Computed values

We ran r2SCAN meta-GGA on MgGa3Al (space group Cmce, No. 64) and found that its interband contribution to ε_2 at 0.5 eV is 186, its interband contribution to ε_2 at 0.75 eV is 138, its interband contribution to ε_2 at 1 eV is 106, its interband contribution to ε_2 at 1.25 eV is 89, its interband contribution to ε_2 at 1.5 eV is 61 and its interband contribution to ε_2 at 2 eV is 36.